First-principles data

According to r2SCAN+rVV10, orthorhombic C4H6ClN3O5 in Pca2_1 has an average volume of carbon atoms by Bader partitioning of 7.8 Å3, an average volume of hydrogen atoms by Bader partitioning of 3.4 Å3, an average volume of oxygen atoms by Bader partitioning of 16.8 Å3, an average volume of nitrogen atoms by Bader partitioning of 14.4 Å3 and an average volume of chlorine atoms by Bader partitioning of 5.4 Å3.
At the r2SCAN level, monoclinic YPtAl11 in C2/m shows an average volume of yttrium atoms by Bader partitioning of 16.7 Å3, an average volume of platinum atoms by Bader partitioning of 34.8 Å3 and an average volume of aluminum atoms by Bader partitioning of 15.3 Å3.
At the r2SCAN level, monoclinic NiCu5 in C2/m shows an average volume of nickel atoms by Bader partitioning of 11.5 Å3 and an average volume of copper atoms by Bader partitioning of 11.2 Å3.
According to r2SCAN, cubic Cd4Be3Si3O12Te in P-43n has an average volume of cadmium atoms by Bader partitioning of 17.8 Å3, an average volume of beryllium atoms by Bader partitioning of 1.4 Å3, an average volume of silicon atoms by Bader partitioning of 2.8 Å3, an average volume of oxygen atoms by Bader partitioning of 15.8 Å3 and an average volume of tellurium atoms by Bader partitioning of 43.8 Å3.
At the r2SCAN+rVV10 level, Sn3As2Te2S4 in R-3m shows an average volume of tin atoms by Bader partitioning of 21.2 Å3, an average volume of arsenic atoms by Bader partitioning of 19.5 Å3, an average volume of tellurium atoms by Bader partitioning of 35.2 Å3 and an average volume of sulfur atoms by Bader partitioning of 24.8 Å3.
According to r2SCAN+U+rVV10, monoclinic CuRuI6 in C2/m has an average volume of copper atoms by Bader partitioning of 12.5 Å3, an average volume of ruthenium atoms by Bader partitioning of 15.8 Å3 and an average volume of iodine atoms by Bader partitioning of 38.2 Å3.
At the r2SCAN level, hexagonal Zr2Co12B7 in P-6 shows an average volume of zirconium atoms by Bader partitioning of 11.6 Å3, an average volume of cobalt atoms by Bader partitioning of 9.9 Å3 and an average volume of boron atoms by Bader partitioning of 8.0 Å3.
At the r2SCAN+rVV10 level, triclinic C24H12B2N4S4 in P-1 shows an average volume of carbon atoms by Bader partitioning of 10.4 Å3, an average volume of hydrogen atoms by Bader partitioning of 6.4 Å3, an average volume of boron atoms by Bader partitioning of 7.1 Å3, an average volume of nitrogen atoms by Bader partitioning of 21.6 Å3 and an average volume of sulfur atoms by Bader partitioning of 29.3 Å3.
At the r2SCAN+rVV10 level, Rb3AsSe4 in Pnma shows an average volume of rubidium atoms by Bader partitioning of 29.3 Å3, an average volume of arsenic atoms by Bader partitioning of 17.7 Å3 and an average volume of selenium atoms by Bader partitioning of 41.2 Å3.
At the r2SCAN level, La4NiRh3 in Pmm2 shows an average volume of lanthanum atoms by Bader partitioning of 22.7 Å3, an average volume of nickel atoms by Bader partitioning of 21.1 Å3 and an average volume of rhodium atoms by Bader partitioning of 25.3 Å3.
At the r2SCAN level, cubic BaSrMgTaO6 in F-43m shows an average volume of barium atoms by Bader partitioning of 21.0 Å3, an average volume of strontium atoms by Bader partitioning of 16.9 Å3, an average volume of magnesium atoms by Bader partitioning of 4.5 Å3, an average volume of tantalum atoms by Bader partitioning of 8.7 Å3 and an average volume of oxygen atoms by Bader partitioning of 13.7 Å3.
At the r2SCAN+rVV10 level, monoclinic Bi4As3S in Pm shows an average volume of bismuth atoms by Bader partitioning of 27.0 Å3, an average volume of arsenic atoms by Bader partitioning of 27.2 Å3 and an average volume of sulfur atoms by Bader partitioning of 26.3 Å3.
At the r2SCAN level, hexagonal Zn3Al4 in P6/mmm shows an average volume of zinc atoms by Bader partitioning of 15.7 Å3 and an average volume of aluminum atoms by Bader partitioning of 15.7 Å3.
At the r2SCAN level, tetragonal Ti8FeNi3 in P4/mmm shows an average volume of titanium atoms by Bader partitioning of 12.4 Å3, an average volume of iron atoms by Bader partitioning of 17.7 Å3 and an average volume of nickel atoms by Bader partitioning of 17.7 Å3.
At the r2SCAN+rVV10 level, orthorhombic Sr2MgP2 in Cmc2_1 shows an average volume of strontium atoms by Bader partitioning of 20.5 Å3, an average volume of magnesium atoms by Bader partitioning of 6.9 Å3 and an average volume of phosphorus atoms by Bader partitioning of 42.7 Å3.
At the r2SCAN level, monoclinic Rb2PbP2O7 in C2/c shows an average volume of rubidium atoms by Bader partitioning of 25.4 Å3, an average volume of lead atoms by Bader partitioning of 22.3 Å3, an average volume of phosphorus atoms by Bader partitioning of 3.0 Å3 and an average volume of oxygen atoms by Bader partitioning of 16.9 Å3.